{"compound": "formation of Sn(N(CH₃)₂)3(SiH₃) and HN(CH₃)₂ from Sn(N(CH₃)₂)4 and SiH₄ in the gas phase", "method": "transition-state theory with Eckart tunneling on PBE0-D3(BJ)//ωB97X-D3(BJ)", "remark": "not checked against measurements", "log10 of the high-pressure-limit rate constant (cm³ molecule⁻¹ s⁻¹) at 100 °C": -25.5, "log10 of the high-pressure-limit rate constant (cm³ molecule⁻¹ s⁻¹) at 200 °C": -22.7, "log10 of the high-pressure-limit rate constant (cm³ molecule⁻¹ s⁻¹) at 300 °C": -20.8, "log10 of the high-pressure-limit rate constant (cm³ molecule⁻¹ s⁻¹) at 400 °C": -19.5}